Formula & Case & Functional & Remark & Energy of the activated complex (ref. charge-neutral passivated site alone and free H2S) [eV] \\
\hline
trivalent silicon defect (neighbors: 2 Ge + 1 O) near the interface of Si-lattice-matched strained Si0.75Ge0.25(001) with a HfO2-on-SiO2 dielectric & 0.4 Å into the Si0.75Ge0.25 from interface 4, the lower (001) face of Si0.75Ge0.25 against SiO2, total charge 0, reaction: Si-H + H2S → Si-SH + H2 & HSE06 & one path at one site in one model; more than one step, with one saddle converged; not checked against measurements & 1.40 \\